Simulation summary

Compound	Method	F-Si bond length in the transition state (breaking bond) [Å]	Magnitude of the imaginary vibrational wavenumber at the saddle point, slab kept rigid [cm^-1]	Bader charge on the adsorbate in the transition state (net) [e]	ZPVE correction to the forward barrier height [eV]
SiFI2* → SiI2* + F* on Si-terminated HfSi(210) (b < c < a)	rev-vdW-DF2	2.41	157	-0.95	-0.02